Computed values

* TaNi4Al5 [P4/mmm], (101)-oriented surface, 11.2-Å-thick slab: DFT (PBEsol) electronic density of states near the Fermi level (within about 0.2 eV) 0.485 states/eV per atom